Calculated properties

[B3LYP-D4/C-PCM] H3PO4-induced Zr–N bond rupture in the oxidized zirconium nitride surface model Zr(OH)3-NHZr(OH)3 under aqueous conditions, 3 further explicit waters, etchant at 1 mol/L, a path on which the metal first binds the new group (remark: this method missed its lab check; the metal has fewer neighbors than in many solids, so may react far more easily than its film; the metal may hold too few waters; ωB97M-V's barriers on metals are below measured ones; forms with a further bridge, which can be much lower, were left out): Gibbs energy change at 25 °C on going from the structure at the foot of the ωB97M-V barrier to the one at its top = 48.8 kJ mol⁻¹
[rev-vdW-DF2] (0001) surface of β-Si3N4 bearing 6.0 NH2 and 6.0 NH per square nanometer, band of the scissor of NH2 bonded to Hf (mixed with the scissor of NH2 bonded to Si; one mode per cell) at the reacting site before the step N-Hf(NH2)(NMe2)2* + NH3 → N-Hf(NH2)2(NMe2)* + HNMe2 (earlier: Hf(NMe2)4 binds at N-H and loses NMe2 as HNMe2, then NH3 replaces the grafted group's NMe2 with NH2, releasing HNMe2), 1.5 nm² cell (remark: such values missed their lab check in r2SCAN+rVV10): harm. freq. = 1507 cm⁻¹
[LAK on r²SCAN geometries] rhombohedral (R3m) InGaZnO4 in which 4% of the Ga is replaced by Si ([Si] = 4.9×10²⁰ cm⁻³), crystal with Ga and Zn in separate layers, periodic array of neutral dopants, at the undoped r2SCAN lattice, no spin-orbit coupling (remark: the same calculation in HSE06 missed its lab check): Fermi level position above the VBM = 2.736 eV, absorption-edge blueshift = 0.760 eV, electron optical effective mass = 0.359 m₀, bare plasma energy = 1.37 eV
[RPBE at r²SCAN's lattice] cubic BAs (space group F-43m), C on As's site, charge -1, Td symmetry, local vibrational mode: the 3rd highest of 4, mostly of atoms other than the defect's C, degenerate, in a phonon gap (remark: its lab check passed, but had no case like this): vibrational wavenumber in the harmonic approximation using a cell with 64 sites and a single k point = 569 cm⁻¹
[RPBE on r²SCAN geometries] intermetallic IrAl (space group Pm-3m, No. 221), molybdenum diffusion by exchange with a vacancy, on Ir's site, paired with a vacancy of Ir (remark: the same calculation in r2SCAN missed its lab check; may not be converged with the cell's size; a structure wasn't relaxed in its final electronic state; an upper bound): activation energy for diffusion with a frozen-in vacancy concentration = 4.75 eV
[hybrid DFT (HSE06)] copper oxide (Cu2O) (space group Pn-3m, No. 224), zinc–zinc defect pair (Zn_Cu–Zn_Cu), in its lowest form at each charge (remark: the supercell may bias an open shell's anisotropy; not checked against measurements): biaxial strain coefficient of the defect formation energy ((001) plane, tensile positive), lowest value over all orientations, charge state +1, Fermi energy at the valence-band edge = -36 meV/%, (dE_f/dε_∥)_max over orientations, (001) biaxial strain, tension positive, q = +1, E_F = E_VBM = 0 meV/%, minimum ∂E_form/∂ε over orientations, uniaxial tension along [110] with lateral relaxation, charge state +1, Fermi level at E_v = -16 meV/%, maximum strain derivative of the defect formation energy over orientations, uniaxial tension along [110], charge state +1, Fermi level at the VBM = 0 meV/%
[PBEsol on HSE06 geometries] alpha-Al2O3, oxygen–hafnium defect pair (O_i–Hf_Al), charge 0, spin 1/2, about C1 symmetry, nucleus: O with 2 O at 1.88 to 2.12 Å, 2 Al at 1.89 to 1.91 Å and 1 Hf at 2.08 Å, part of the defect, 1.88 Å from the atom with the most spin (remark: this charge is never the stable one): ¹⁷O isotropic hyperfine coupling constant = -92.1 MHz, A_dip(¹⁷O) (A∥ = A_iso + 2A_dip) = -65.8 MHz, nuclear quadrupole coupling constant of ¹⁷O = -5.67 MHz, ∫(ρ↑ − ρ↓) dV over the atom's Voronoi cell = 0.390 electrons
[binary-encounter-Bethe (BEB) theory on Hartree-Fock orbitals with an ωB97M-V threshold] gaseous VO(OH), name: hydroxooxovanadium (remark: not checked against measurements): total ionisation cross section σ_ion for 10 eV electrons = 0.0905 Å², total ionisation cross section σ_ion for 12 eV electrons = 0.294 Å²
[rev-vdW-DF2 on r²SCAN+rVV10 geometries] amorphous SiOCN with 11% H (modelled as Si40O40N18C10H14), reaction Si-N + H2S → Si-SH + H-N of one molecule with one Si-N bond, at the bond with the lowest transition state found (remark: barely checked against measurements; the glass is a bond-switching model; probably about 0.2 eV too low, to judge by coupled cluster on molecules; the attacked bond doesn't fully break): activation energy E_a from the lowest-energy pre-reaction state at the bond = 0.65 eV
[DD-r²SCAN] monoclinic ZrO2, fluorine–titanium defect pair (F_i–Ti_Zr), in its lowest form at each charge (remark: not checked against measurements): defect relaxation volume in charge state -2 at E_F = E_VBM = 1.5 Å^3, relaxation volume for q = -2, E_F at the CBM = 0.9 Å^3
[rev-vdW-DF2] reaction CH3* → CH2* + H* on Si-terminated NiSi2(111) precovered with 3.5 CH3 per nm², 1.15 nm² cell (remark: this method missed its lab check on clean surfaces' barriers): activation energy (E_a) relative to the adsorbed reactant state = 1.65 eV, E_a,rev (from separately adsorbed products) = 0.78 eV, transition-state energy relative to that on the clean surface, both referenced to the gas phase = -0.04 eV
[optB88-vdW//rev-vdW-DF2] reaction Zr(N(CH3)2)4* → Zr(CH3NCH2)(N(CH3)2)3* + H* on Al-terminated D023-ZrAl3(110) (remark: the same calculation in rev-vdW-DF2 missed its lab check; the barrier may be too low, as DFT didn't follow the whole path): activation energy (E_a) relative to the adsorbed reactant state = 0.83 eV, transition-state energy referenced to the vapour-phase reactant = -1.84 eV
[r²SCAN-D4/SMD//B3LYP-D4 with 12 explicit outer waters] the aqueous equilibrium [Ag(C3H4N2)(H2O)2]⁺ + C3H4N2 ⇌ [Ag(C3H4N2)2]⁺ + 2 H2O, ligand, in any protonation state: imidazole (remark: the same calculation in ωB97M-V/SMD missed its lab check; the method's mean absolute error on like measurements is 2.9 log units): log stability constant (log₁₀ K) at 25 °C = 6.1
[r²SCAN ΔSCF on r²SCAN+rVV10 geometries] fluorinated bixbyite In2O3(111), with 3.4 bridging F per nm², O atom (in CHO2; bonded to C, and to In of the surface; one of 2 alike) of reacted HCOOH (split into CHO2 (on In) and H (on O)), coverage 0.56 per nm² (remark: not checked against measurements; other products may be lower): O 1s BE shift (reference: O attached to C in HCOOH vapor) = -1.24 eV, O 1s BE shift, initial-state part (reference: O bonded to C in gas-phase HCOOH) = 0.81 eV, O 1s core-level shift minus its initial-state part, relative to O bonded to C in gas-phase HCOOH = -2.05 eV
[rev-vdW-DF2] CH3CH2I(ads) on PhEt/Ru(0001) (PhEt coverage 1.3 nm⁻²), 1.59 nm² cell, PhEt: ethylbenzene: Bader net charge Q_ads = 0.04 e, adsorption-induced work function change = -0.34 eV, highest adsorbate normal-mode frequency (harmonic approximation) = 3037 cm⁻¹
[r²SCAN+rVV10] amorphous InGaZnO4 surface with OH at an areal density of 6.9 nm⁻², Ta atom (in C6H19N3OTa; bonded to O and 3 N, and to 2 O of the surface) of the adsorbed product of the step O-Ta(NMe2)4* + H2O → O-Ta(NMe2)3(OH)* + HNMe2 (earlier: Ta(NMe2)5 binds at O-H and loses NMe2 as HNMe2), coverage 0.86 per nm² (remark: one small patch, and a learned potential made the glass; the surface is metastable, as it has a lower form; the product may have lower forms): bonded Ta–O distance = 1.95 Å, Ta-N bond length (min) = 2.00 Å, length of the longest tantalum–nitrogen bond = 2.43 Å, shortest adsorbate–surface Ta–O distance = 2.00 Å, largest Ta(adsorbate)–O(surface) bond distance = 2.04 Å, z − z(top heavy atom of the adsorbate-free surface) = 1.0 Å
[HSE06 on r²SCAN geometries] tungsten sulfide (WS2), W recoil, 2H polytype, bonded to 6 S, 150-atom cell at 0 K, at r2SCAN+rVV10's lattice, kicked along [1 -0.71 -0.29 -0.73], 24° from pointing at a bonded neighbour, on a line that passes 1.0 Å from the S atom 2.2 Å ahead, one trajectory after a recoil of 18.8 eV (remark: not checked against measurements): trajectory's peak potential energy above that of the defect-free crystal = 16.87 eV
[rev-vdW-DF2] PF3 on the Si-terminated PtSi(011) surface (axes b < a < c) with a precoverage of 10.1 Si per nm², 1.58 nm² cell: Bader net charge Q_ads = -0.09 e, adsorption-induced work function change = 0.30 eV, highest adsorbate normal-mode frequency (harmonic approximation) = 796 cm⁻¹
[DFT (LDA)] SrZrO3 perovskite (2 Nb_Zr + 1 Sr vacancy per 8 f.u.), lowest arrangement found, stress-free, space group P1, pseudocubic axes a ≤ b ≤ c, single domain at 0 K and fixed strain (remark: the same calculation in r2SCAN+rVV10 missed its lab check; the cell is polar, so this may be a frozen ferroelectric's response): static relative permittivity ε_r (lowest principal value) = 39.6, intermediate principal component of the diagonalized static dielectric tensor = 48.8, max. principal static k-value = 51.0
[DD-PBE0 on HSE06 geometries] alpha-quartz SiO2 (space group P3221), Hf on Si's site next to interstitial Na, charge 0, spin 1/2, about C1 symmetry, nucleus: O with 1 Si at 1.60 Å and 1 Hf at 1.95 Å, 1.95 Å from the atom with the most spin (remark: this charge is never the stable one): ¹⁷O isotropic hyperfine coupling constant = -5.89 MHz, A_dip(¹⁷O) (A∥ = A_iso + 2A_dip) = -2.20 MHz, nuclear quadrupole coupling constant of ¹⁷O = -2.75 MHz, ∫(ρ↑ − ρ↓) dV over the atom's Voronoi cell = 0.050 electrons
[r²SCAN molecular dynamics] initially adsorbate-free TiN(100) slab with H added at an areal density of 11.2 nm⁻², recoil ejection of TiH from the surface, kick along the outward normal to the group TiH as a whole, which has 4 Ti-N and 1 Ti-H bonds to the surface and whose Ti lies 2.67 Å below the highest atom, 0.71 nm² cell at 0 K, one trajectory after a recoil of 8.857 eV: PE gain (t = 8.8 fs) = 0.94 eV, PE gain (t = 19.24 fs) = 2.57 eV, PE gain (t = 29.63 fs) = 4.02 eV, PE gain (t = 43.13 fs) = 5.52 eV, PE gain (t = 59.63 fs) = 6.14 eV, PE gain (t = 80.63 fs) = 7.00 eV
[DFT (r2SCAN)] diffusion of the pair of substitutional S and a vacancy on Cu sites along the (101)[010] symmetric tilt grain boundary in θ-CuAl2 (remark: not checked against measurements; the defect's lowest form includes an antisite, and might come apart; a path might leave an antisite behind; a lower structure of the clean boundary exists; a lower path may exist): E_m along [010] = 1.96 eV, E_m along [-101] = 1.96 eV, minimum migration barrier over directions, relative to the bulk value = 0.66 eV, migration barrier in the easiest direction minus the bulk's, plus the segregation energy = -0.25 eV
[rev-vdW-DF2] AlH2(acac) adsorbate on the aluminum-terminated Ni2Al3 (10-11) surface, acac: acetylacetonate (remark: a bond is so stretched that an adsorbate may be little more than its pieces): minimum Al-Al bond length between adsorbate and surface = 2.77 Å, closest C(ads)–Al(surf) contact = 2.15 Å, closest O(ads)–Al(surf) contact = 1.84 Å, closest H(ads)–Al(surf) contact = 1.67 Å, largest C-C bond length inside the adsorbate = 1.52 Å, longest Al-O bond length in the adsorbate = 1.93 Å
[LAK with a full core hole on r²SCAN geometries] amorphous Ga-Zn-O with Ga:Zn = 5:1, mean spectrum of 8 random O atoms, defect-free, quenched sample 8, 1 eV broadening, energy scale calibrated to ZnO's measured peak (remark: not checked against measurements; a learned potential made the glass): absorption cross-section at the only O K-edge peak = 1.05 Mb
[r²SCAN+rVV10//rev-vdW-DF2] SiH2F2* dissociation to SiH2F* + F* at the (111) surface of platinum (remark: the same calculation in rev-vdW-DF2 missed its lab check; it probably has a faster way to split; only an estimate, as no saddle converged; a reactant or product has no intact minimum): transition-state energy referenced to the vapour-phase reactant = 0.08 eV
[DD-PBE0 on HSE06 geometries] zinc-blende InP (space group F-43m, No. 216), substitutional platinum impurity at the indium site, charge +1, spin 1, about Cs symmetry, nucleus: P with 1 Pt at 2.35 Å and 3 In at 2.59 to 2.63 Å, 2.35 Å from the atom with the most spin, mean of 2 alike (remark: the ground state is unsure; the isotropic part lacks core polarization): A_iso(³¹P) = 72.4 MHz, ³¹P dipolar HFC A_dip (A∥ = A_iso + 2A_dip) = 23.7 MHz
[r²SCAN+rVV10] bare Si0.5Ge0.5(100) with buckled dimers (p(2×2)), etch step (*Ge)(*Si)(*SiI)GeI → (*Ge)(*Si)GeI2 + *Si (I moving from its neighbour; once the site has reacted with 1 I2), 1.22 nm² cell (remark: one random arrangement of the alloy; other bonds change too; the product isn't quite the equation's): zero-point correction to the reaction energy = -0.02 eV
[hybrid DFT (HSE06)] zinc telluride (ZnTe) (space group F-43m, No. 216), substitutional aluminum impurity at the zinc site, charge +1: separation between the aluminum atom and each of its 4 nearest tellurium atoms = 2.64 Å, stretching force constant between aluminum and each of its 4 nearest tellurium atoms = 4.9 eV/Å²
[r²SCAN on HSE06 geometries] h-BN (space group P63/mmc), C on N's site next to a vacancy of N, at the measured lattice, charge +1, spin 1/2, about Cs symmetry, nucleus: N with 3 B at 1.44 to 1.45 Å, 2.58 Å from the atom with the most spin: C_Q(¹⁴N) = -0.26 MHz, ∫(ρ↑ − ρ↓) dV over the atom's Voronoi cell = 0.029 electrons
[PBEsol on rescaled r²SCAN geometries] Re (space group P63/mmc, No. 194), free-standing (0001) slab, 0.22 nm thick,, 1 atomic layer, 300 K, current along [1-100] (remark: not checked against measurements; the relaxation wasn't fully converged): ballistic conductance per unit width = 10.5 G₀/nm, Sharvin conductance per unit area = 3.65 ×10¹⁵ S/m², area-normalized ballistic conductance relative to bulk = 3.16, conductivity ratio σ/σ_bulk assuming equal, constant relaxation times = 4.31, ratio of majority-spin to total ballistic conductance = 50 %
[ωB97M-V/SMD//B3LYP-D4 with no outer waters and a literature proton hydration energy] aqueous equilibrium [Ce(SO4)(H2O)7]²⁺ + H2O ⇌ [Ce(SO4)(OH)(H2O)7]⁺ + H⁺, ligand, in any protonation state: sulfate (remark: this method missed its lab check; the method's mean absolute error on like measurements is 4.1 log units): acid dissociation constant (pKa) at 25 °C = -3.2, standard Gibbs free energy of reaction at 25 °C = -18.5 kJ mol⁻¹
[DFT (r2SCAN)] P-4m2 GaAlAs2 with 6.8×10²⁰ C atoms/cm³ occupying 6.25% of the Al positions, ordered alloy, periodic array of neutral dopants, at the undoped r2SCAN lattice, no spin-orbit coupling (remark: not checked against measurements): computed VBM-referenced mean energy of the in-gap impurity band (IB) for minority spin = 1.30 eV, computed onset of the impurity band in the gap (minority spin, VBM set to zero) = 0.90 eV, computed top of the minority-spin in-gap impurity band relative to the VBM = 1.41 eV, fractional occupancy of the in-gap impurity band in the minority-spin channel = 11 %, C character of the minority-spin in-gap impurity band = 20 %, total projected weight on C's neighbors of the in-gap impurity states in the minority spin channel = 34 %